DFT results

Formula & Space group & Case & Method & Remark & Result \\
\hline
CsAuSnTe₃ & C2/m & - & r2SCAN+rVV10 & - & V/N 39.0 Å³ per atom \\
Ba₂Fe₆O₁₁ & Pnnm & - & r2SCAN+U & - & magnetic moment per atom 0.00 μ_B/atom \\
Eu₄Bi₂O & I4/mmm & - & r2SCAN meta-GGA & the magnetic order is undecided & maximum magnetic moment on an individual atom 6.84 Bohr magnetons; saturation magnetisation μ_0M_s 1.58 T; abs((N_↑ − N_↓)/(N_↑ + N_↓)) at EF 100 %; energy change from FM to the most stable non-FM ordering 2 meV per magnetic atom \\
Ca₇TaSi₄O₁₇F & Pc & - & HSE06 hybrid DFT & - & calculated band gap Eg 6.32 eV \\
K2PbO3 & Cmc21 & start: r²SCAN & GW (G₀W₀@r2SCAN) & - & calculated band gap Eg 3.55 eV \\
Cs₂₄Pr₈InSb₁₅O₄₈ & P3m1 & - & HSE06 hybrid DFT & 4f levels left out & calculated band gap Eg 3.37 eV \\
Sr₇BiW₁₆O₄₈ & P1 & - & r2SCAN+U & - & crystal density 7.31 g cm⁻³; ΔE vs. competing phases 93 meV per atom \\
NiIn2O4 & Imma & - & HSE06 hybrid DFT & - & calculated band gap Eg 1.99 eV \\
Hg4MnAl2Te8 & I-4m2 & - & HSE06 hybrid DFT & - & calculated min. direct gap 1.43 eV \\
Y2SiTe & I41/amd & (101) surface & r2SCAN meta-GGA & - & work function φ 3.82 eV \\
LuGa₁₁Si₃₆C₃₆N₁₂ & Cm & - & r2SCAN meta-GGA & - & magnetic moment per atom 0.00 μ_B/atom \\
Co₅SiB₂ & I4/mcm & - & r2SCAN meta-GGA & the magnetic order is undecided & magnetic moment per atom 0.68 μ_B/atom \\
TlSbTe2 & R-3m & - & r2SCAN meta-GGA & - & magnetic moment per atom 0.00 μ_B/atom \\
Sc₃MgIn & Cmcm & - & r2SCAN+rVV10 & - & bulk modulus 64 GPa \\
Sc₃TaRu₄ & I4/mmm & (100) surface & the study of adsorption in HSE06 (starting from r2SCAN's structures) & - & DFT-HSE06 adsorption energy of atomic oxygen -2.137 eV \\
TaFePd6 & P4/mmm & (201) surface & r2SCAN meta-GGA & - & energy of oxygen adsorption with the regularized-restored SCAN (r²SCAN) functional -1.09 eV; CO adsorption energy (r2SCAN) -1.16 eV; r²SCAN adsorption energy difference ΔE_O − ΔE_CO 0.074 eV \\